Calculated properties

baddeleyite-type hafnia, Ca–Ti defect pair (Ca_Hf–Ti_Hf), charge -1, spin 1/2, about C1 symmetry, nucleus: Hf with 7 O at 2.04 to 2.21 Å, 2.17 Å from the atom with the most spin / r²SCAN on HSE06 geometries (remark: this charge is never the stable one; the isotropic part lacks core polarization) / ¹⁷⁷Hf isotropic hyperfine parameter a_iso -10.9 MHz / dipolar ¹⁷⁷Hf hyperfine coupling constant T (A∥ = a_iso + 2T) -0.53 MHz